{"formula": "amorphous multicomponent oxide with In, Ga and Zn cations in a mole ratio of 2:1:1", "case": "Ga atom (neighbours O at 1.83, 1.87, 1.87 and 1.92 Å; nearest metal In at 2.94 Å; 2.84 Å from the defect) at an O vacancy holding two H (charge +1; as two H on metals; the missing O was bonded to 1 In, 1 Ga and 1 Zn; nearest metals Zn at 1.7 Å, Ga at 2.0 Å, In at 2.3 Å, Ga at 2.8 Å and Zn at 3.6 Å)", "xc": "LAK on r²SCAN geometries", "remark": "a learned potential made the glass; the structure isn't a minimum in HSE06; the isotropic part lacks core polarization; this form is never the stable one in HSE06", "⁶⁹Ga Fermi-contact hyperfine constant [MHz]": -36.2, "principal value of A(⁶⁹Ga) with the smallest magnitude [MHz]": -35.6, "principal ⁶⁹Ga HFCC (middle in magnitude) [MHz]": -36.4, "principal ⁶⁹Ga hyperfine coupling constant of largest magnitude [MHz]": -36.7}
{"formula": "indium gallium oxide (amorphous, 1 In per 5 Ga)", "case": "Ga atom (neighbours O at 1.80, 1.83, 1.89 and 1.93 Å; nearest metal Ga at 3.06 Å; 4.47 Å from the defect) at interstitial H (charge 0; as H on metal; nearest metals Ga at 2.2 Å, In at 2.8 Å, Ga at 2.8 Å, Ga at 3.0 Å and Ga at 3.1 Å)", "xc": "r2SCAN meta-GGA", "remark": "a learned potential made the glass; the structure isn't a minimum in HSE06; this method's Ga and In couplings were 30 to 70% too small in two measured radicals; the isotropic part lacks core polarization; this form is never the stable one in HSE06", "⁶⁹Ga Fermi-contact hyperfine constant [MHz]": 16.7, "principal value of A(⁶⁹Ga) with the smallest magnitude [MHz]": 14.2, "principal ⁶⁹Ga HFCC (middle in magnitude) [MHz]": 14.5, "principal ⁶⁹Ga hyperfine coupling constant of largest magnitude [MHz]": 21.5}
{"formula": "amorphous InGaZnO4", "case": "Ga atom (neighbours O at 1.77, 1.79 and 1.88 Å; nearest metal Zn at 2.94 Å; 1.78 Å from the defect) at an O vacancy (charge +1; the missing O was bonded to 2 Ga and 1 Zn; nearest metals Ga at 1.8 Å, Ga at 1.8 Å, Zn at 2.4 Å, Ga at 3.9 Å and In at 3.9 Å)", "xc": "LAK on r²SCAN geometries", "remark": "not checked against measurements; a learned potential made the glass; the isotropic part lacks core polarization; this form is never the stable one in HSE06", "⁶⁹Ga Fermi-contact hyperfine constant [MHz]": 562, "principal value of A(⁶⁹Ga) with the smallest magnitude [MHz]": 509, "principal ⁶⁹Ga HFCC (middle in magnitude) [MHz]": 513, "principal ⁶⁹Ga hyperfine coupling constant of largest magnitude [MHz]": 665}
{"formula": "amorphous In-Ga-Zn oxide (In:Ga:Zn = 2:3:1)", "case": "Ga atom (neighbours O at 1.81, 1.81 and 1.84 Å; nearest metal In at 3.01 Å; 1.91 Å from the defect) with the most spin in its sphere at an O vacancy (charge +1; the missing O was bonded to 2 In and 2 Ga; nearest metals Ga at 1.9 Å, In at 2.0 Å, In at 2.6 Å, Ga at 2.7 Å and Zn at 3.0 Å)", "xc": "LAK on r²SCAN geometries", "remark": "not checked against measurements; a learned potential made the glass; the isotropic part lacks core polarization; this form is never the stable one in HSE06", "⁶⁹Ga Fermi-contact hyperfine constant [MHz]": 1175, "principal value of A(⁶⁹Ga) with the smallest magnitude [MHz]": 1110, "principal ⁶⁹Ga HFCC (middle in magnitude) [MHz]": 1113, "principal ⁶⁹Ga hyperfine coupling constant of largest magnitude [MHz]": 1300}
{"formula": "amorphous multicomponent oxide with In, Ga and Zn cations in a mole ratio of 1:3:6", "case": "Ga atom (neighbours O at 1.85, 1.86 and 1.90 Å; nearest metal Zn at 3.08 Å; 2.06 Å from the defect) with the most spin in its sphere at an O vacancy (charge +1; the missing O was bonded to 1 In, 1 Ga and 1 Zn; nearest metals Ga at 2.1 Å, In at 2.1 Å, Zn at 2.5 Å, Zn at 3.2 Å and Ga at 3.4 Å)", "xc": "r2SCAN meta-GGA", "remark": "not checked against measurements; a learned potential made the glass; this method's Ga and In couplings were 30 to 70% too small in two measured radicals; the isotropic part lacks core polarization; this form is never the stable one in HSE06", "⁶⁹Ga Fermi-contact hyperfine constant [MHz]": 2525, "principal value of A(⁶⁹Ga) with the smallest magnitude [MHz]": 2458, "principal ⁶⁹Ga HFCC (middle in magnitude) [MHz]": 2460, "principal ⁶⁹Ga hyperfine coupling constant of largest magnitude [MHz]": 2656}
{"formula": "gallium zinc oxide (amorphous, 1 Ga per 1 Zn)", "case": "Ga atom (neighbours O at 1.84, 1.84, 1.84 and 1.86 Å; nearest metal Zn at 3.08 Å; 4.78 Å from the defect) at an O vacancy holding two H (charge +1; as H2; the missing O was bonded to 2 Ga and 2 Zn; nearest metals Ga at 1.9 Å, Zn at 2.4 Å, Zn at 3.0 Å, Zn at 3.0 Å and Ga at 3.1 Å)", "xc": "HSE06 on r²SCAN geometries", "remark": "not checked against measurements; a learned potential made the glass; this method's Ga and In couplings were 30 to 70% too small in two measured radicals; the isotropic part lacks core polarization; this form is never the stable one in HSE06", "⁶⁹Ga Fermi-contact hyperfine constant [MHz]": 250, "principal value of A(⁶⁹Ga) with the smallest magnitude [MHz]": 243, "principal ⁶⁹Ga HFCC (middle in magnitude) [MHz]": 243, "principal ⁶⁹Ga hyperfine coupling constant of largest magnitude [MHz]": 264}
{"formula": "gallium zinc oxide (amorphous, 1 Ga per 5 Zn)", "case": "Ga atom (neighbours O at 1.82, 1.84 and 1.84 Å; nearest metal Zn at 2.88 Å; 1.71 Å from the defect) with the most spin in its sphere at an O vacancy (charge +1; the missing O was bonded to 1 Ga and 3 Zn; nearest metals Ga at 1.7 Å, Zn at 1.9 Å, Zn at 2.2 Å, Zn at 2.7 Å and Zn at 3.3 Å)", "xc": "LAK on r²SCAN geometries", "remark": "not checked against measurements; a learned potential made the glass; the structure isn't a minimum in HSE06; the isotropic part lacks core polarization; this form is never the stable one in HSE06", "⁶⁹Ga Fermi-contact hyperfine constant [MHz]": 445, "principal value of A(⁶⁹Ga) with the smallest magnitude [MHz]": 394, "principal ⁶⁹Ga HFCC (middle in magnitude) [MHz]": 397, "principal ⁶⁹Ga hyperfine coupling constant of largest magnitude [MHz]": 545}
{"formula": "indium gallium oxide (amorphous, 1 In per 1 Ga)", "case": "Ga atom (neighbours O at 1.87, 1.88, 1.97 and 2.16 Å; nearest metal Ga at 2.64 Å; 1.68 Å from the defect) with the most spin in its sphere at an O vacancy (charge +1; the missing O was bonded to 1 In and 2 Ga; nearest metals Ga at 1.7 Å, Ga at 2.0 Å, In at 2.3 Å, In at 3.5 Å and In at 3.5 Å)", "xc": "HSE06 on r²SCAN geometries", "remark": "not checked against measurements; a learned potential made the glass; this method's Ga and In couplings were 30 to 70% too small in two measured radicals; the isotropic part lacks core polarization; this form is never the stable one in HSE06", "⁶⁹Ga Fermi-contact hyperfine constant [MHz]": 1488, "principal value of A(⁶⁹Ga) with the smallest magnitude [MHz]": 1436, "principal ⁶⁹Ga HFCC (middle in magnitude) [MHz]": 1437, "principal ⁶⁹Ga hyperfine coupling constant of largest magnitude [MHz]": 1592}
{"formula": "amorphous multicomponent oxide with In, Ga and Zn cations in a mole ratio of 1:1:2", "case": "Ga atom (neighbours O at 1.85, 1.88 and 1.90 Å; nearest metal Ga at 3.14 Å; 1.73 Å from the defect) with the most spin in its sphere at an O vacancy (charge +1; the missing O was bonded to 2 Ga and 1 Zn; nearest metals Ga at 1.7 Å, Ga at 2.2 Å, Ga at 3.1 Å, Zn at 3.3 Å and Zn at 3.4 Å)", "xc": "LAK on r²SCAN geometries", "remark": "not checked against measurements; a learned potential made the glass; the isotropic part lacks core polarization; this form is never the stable one in HSE06", "⁶⁹Ga Fermi-contact hyperfine constant [MHz]": 1487, "principal value of A(⁶⁹Ga) with the smallest magnitude [MHz]": 1433, "principal ⁶⁹Ga HFCC (middle in magnitude) [MHz]": 1435, "principal ⁶⁹Ga hyperfine coupling constant of largest magnitude [MHz]": 1595}
{"formula": "amorphous multicomponent oxide with In, Ga and Zn cations in a mole ratio of 1:3:2", "case": "Ga atom (neighbours O at 1.85, 1.86, 1.86 and 1.91 Å; nearest metal In at 3.12 Å; 4.57 Å from the defect) at an O vacancy (charge +1; the missing O was bonded to 2 In and 2 Zn; nearest metals In at 2.0 Å, Zn at 2.1 Å, Zn at 2.3 Å, In at 2.8 Å and Zn at 3.2 Å)", "xc": "r2SCAN meta-GGA", "remark": "not checked against measurements; a learned potential made the glass; this method's Ga and In couplings were 30 to 70% too small in two measured radicals; the isotropic part lacks core polarization; this form is never the stable one in HSE06", "⁶⁹Ga Fermi-contact hyperfine constant [MHz]": 141, "principal value of A(⁶⁹Ga) with the smallest magnitude [MHz]": 136, "principal ⁶⁹Ga HFCC (middle in magnitude) [MHz]": 136, "principal ⁶⁹Ga hyperfine coupling constant of largest magnitude [MHz]": 152}
{"formula": "amorphous multicomponent oxide with In, Ga and Zn cations in a mole ratio of 3:2:1", "case": "Ga atom (neighbours O at 1.84, 1.87 and 1.87 Å; nearest metal Ga at 3.17 Å; 1.9 Å from the defect) with the most spin in its sphere at an O vacancy (charge +1; the missing O was bonded to 1 In, 1 Ga and 1 Zn; nearest metals Ga at 1.9 Å, Zn at 2.5 Å, In at 2.6 Å, In at 3.1 Å and Ga at 3.4 Å)", "xc": "HSE06 on r²SCAN geometries", "remark": "not checked against measurements; a learned potential made the glass; it may ionize in a larger cell; this method's Ga and In couplings were 30 to 70% too small in two measured radicals; the isotropic part lacks core polarization; this form is never the stable one in HSE06", "⁶⁹Ga Fermi-contact hyperfine constant [MHz]": 2580, "principal value of A(⁶⁹Ga) with the smallest magnitude [MHz]": 2506, "principal ⁶⁹Ga HFCC (middle in magnitude) [MHz]": 2508, "principal ⁶⁹Ga hyperfine coupling constant of largest magnitude [MHz]": 2725}
{"formula": "gallium zinc oxide (amorphous, 5 Ga per 1 Zn)", "case": "Ga atom (neighbours O at 1.90, 1.91, 1.93, 1.95 and 1.96 Å; nearest metal Ga at 2.89 Å; 4.76 Å from the defect) at an O vacancy holding one H (charge 0; as H on metal; the missing O was bonded to 2 Ga and 1 Zn; nearest metals Ga at 1.9 Å, Ga at 2.0 Å, Zn at 2.3 Å, Ga at 3.2 Å and Ga at 3.3 Å)", "xc": "r2SCAN meta-GGA", "remark": "not checked against measurements; a learned potential made the glass; it may ionize in a larger cell; this method's Ga and In couplings were 30 to 70% too small in two measured radicals; the isotropic part lacks core polarization; this form is never the stable one in HSE06", "⁶⁹Ga Fermi-contact hyperfine constant [MHz]": 55.1, "principal value of A(⁶⁹Ga) with the smallest magnitude [MHz]": 54.2, "principal ⁶⁹Ga HFCC (middle in magnitude) [MHz]": 54.5, "principal ⁶⁹Ga hyperfine coupling constant of largest magnitude [MHz]": 56.5}
{"formula": "amorphous In-Ga-Zn oxide (In:Ga:Zn = 1:2:1)", "case": "Ga atom (neighbours O at 1.82, 1.84, 1.86 and 1.89 Å; nearest metal Ga at 3.07 Å; 4.44 Å from the defect) at an O vacancy (charge +1; the missing O was bonded to 1 In and 2 Ga; nearest metals Ga at 1.7 Å, In at 1.8 Å, Ga at 2.8 Å, Zn at 3.3 Å and Ga at 3.4 Å)", "xc": "r2SCAN meta-GGA", "remark": "not checked against measurements; a learned potential made the glass; this method's Ga and In couplings were 30 to 70% too small in two measured radicals; the isotropic part lacks core polarization; this form is never the stable one in HSE06", "⁶⁹Ga Fermi-contact hyperfine constant [MHz]": 40.0, "principal value of A(⁶⁹Ga) with the smallest magnitude [MHz]": 38.2, "principal ⁶⁹Ga HFCC (middle in magnitude) [MHz]": 38.7, "principal ⁶⁹Ga hyperfine coupling constant of largest magnitude [MHz]": 43.1}
{"formula": "glassy Ga2O3", "case": "Ga atom (neighbours O at 1.87, 1.90 and 1.90 Å; H at 1.72 Å; nearest metal Ga at 2.89 Å; 1.57 Å from the defect) at an O vacancy holding one H (charge 0; as H on metal; the missing O was bonded to 3 Ga; nearest metals Ga at 1.6 Å, Ga at 2.0 Å, Ga at 2.1 Å, Ga at 3.3 Å and Ga at 3.4 Å)", "xc": "r2SCAN meta-GGA", "remark": "not checked against measurements; a learned potential made the glass; this method's Ga and In couplings were 30 to 70% too small in two measured radicals; the isotropic part lacks core polarization; this form is never the stable one in HSE06", "⁶⁹Ga Fermi-contact hyperfine constant [MHz]": 597, "principal value of A(⁶⁹Ga) with the smallest magnitude [MHz]": 568, "principal ⁶⁹Ga HFCC (middle in magnitude) [MHz]": 570, "principal ⁶⁹Ga hyperfine coupling constant of largest magnitude [MHz]": 653}
{"formula": "gallium zinc oxide (amorphous, 2 Ga per 1 Zn)", "case": "Ga atom (neighbours O at 1.88, 1.93 and 1.97 Å; H at 1.84 Å; nearest metal Ga at 2.93 Å; 1.84 Å from the defect) with the most spin in its sphere at an O vacancy holding one H (charge 0; as H on metal; the missing O was bonded to 2 Ga and 2 Zn; nearest metals Ga at 1.9 Å, Zn at 2.1 Å, Ga at 2.1 Å, Zn at 3.2 Å and Ga at 3.2 Å)", "xc": "LAK on r²SCAN geometries", "remark": "not checked against measurements; a learned potential made the glass; the isotropic part lacks core polarization; this form is never the stable one in HSE06", "⁶⁹Ga Fermi-contact hyperfine constant [MHz]": 2391, "principal value of A(⁶⁹Ga) with the smallest magnitude [MHz]": 2318, "principal ⁶⁹Ga HFCC (middle in magnitude) [MHz]": 2323, "principal ⁶⁹Ga hyperfine coupling constant of largest magnitude [MHz]": 2531}
{"formula": "amorphous multicomponent oxide with In, Ga and Zn cations in a mole ratio of 1:4:1", "case": "Ga atom (neighbours O at 1.81, 1.88, 1.93 and 1.95 Å; H at 2.13 Å; nearest metal Ga at 2.86 Å; 2.13 Å from the defect) at interstitial H (charge 0; as H on metal; nearest metals Zn at 1.7 Å, Ga at 2.1 Å, Ga at 2.6 Å, Ga at 2.7 Å and Ga at 3.1 Å)", "xc": "HSE06 on r²SCAN geometries", "remark": "a learned potential made the glass; this method's Ga and In couplings were 30 to 70% too small in two measured radicals; the isotropic part lacks core polarization; this form is never the stable one in HSE06", "⁶⁹Ga Fermi-contact hyperfine constant [MHz]": -99.0, "principal value of A(⁶⁹Ga) with the smallest magnitude [MHz]": -93.0, "principal ⁶⁹Ga HFCC (middle in magnitude) [MHz]": -101, "principal ⁶⁹Ga hyperfine coupling constant of largest magnitude [MHz]": -102}
{"formula": "amorphous In-Ga oxide (In:Ga = 1:2)", "case": "Ga atom (neighbours O at 1.84, 1.93, 1.93 and 1.95 Å; nearest metal Ga at 3.03 Å; 1.9 Å from the defect) at an O vacancy (charge +1; the missing O was bonded to 1 In and 2 Ga; nearest metals In at 1.9 Å, Ga at 1.9 Å, Ga at 2.3 Å, Ga at 3.1 Å and Ga at 3.7 Å)", "xc": "LAK on r²SCAN geometries", "remark": "not checked against measurements; a learned potential made the glass; the isotropic part lacks core polarization; this form is never the stable one in HSE06", "⁶⁹Ga Fermi-contact hyperfine constant [MHz]": 886, "principal value of A(⁶⁹Ga) with the smallest magnitude [MHz]": 848, "principal ⁶⁹Ga HFCC (middle in magnitude) [MHz]": 849, "principal ⁶⁹Ga hyperfine coupling constant of largest magnitude [MHz]": 962}
{"formula": "amorphous multicomponent oxide with In, Ga and Zn cations in a mole ratio of 4:1:1", "case": "Ga atom (neighbours O at 1.80, 1.84 and 1.85 Å; nearest metal Zn at 2.76 Å; 1.69 Å from the defect) with the most spin in its sphere at an O vacancy (charge +1; the missing O was bonded to 1 In, 1 Ga and 2 Zn; nearest metals Ga at 1.7 Å, Zn at 2.3 Å, In at 2.4 Å, Zn at 2.5 Å and Zn at 3.3 Å)", "xc": "r2SCAN meta-GGA", "remark": "not checked against measurements; a learned potential made the glass; it may ionize in a larger cell; this method's Ga and In couplings were 30 to 70% too small in two measured radicals; the isotropic part lacks core polarization; this form is never the stable one in HSE06", "⁶⁹Ga Fermi-contact hyperfine constant [MHz]": 1303, "principal value of A(⁶⁹Ga) with the smallest magnitude [MHz]": 1247, "principal ⁶⁹Ga HFCC (middle in magnitude) [MHz]": 1248, "principal ⁶⁹Ga hyperfine coupling constant of largest magnitude [MHz]": 1413}
{"formula": "gallium zinc oxide (amorphous, 1 Ga per 2 Zn)", "case": "Ga atom (neighbours O at 1.87, 1.93, 1.97, 2.00 and 2.02 Å; nearest metal Ga at 2.80 Å; 5.02 Å from the defect) at an O vacancy (charge +1; the missing O was bonded to 4 Zn; nearest metals Zn at 1.7 Å, Zn at 1.7 Å, Zn at 2.2 Å, Zn at 3.2 Å and Zn at 3.3 Å)", "xc": "r2SCAN meta-GGA", "remark": "not checked against measurements; a learned potential made the glass; the structure isn't a minimum in HSE06; this method's Ga and In couplings were 30 to 70% too small in two measured radicals; the isotropic part lacks core polarization; this form is never the stable one in HSE06", "⁶⁹Ga Fermi-contact hyperfine constant [MHz]": 47.6, "principal value of A(⁶⁹Ga) with the smallest magnitude [MHz]": 45.2, "principal ⁶⁹Ga HFCC (middle in magnitude) [MHz]": 45.6, "principal ⁶⁹Ga hyperfine coupling constant of largest magnitude [MHz]": 51.9}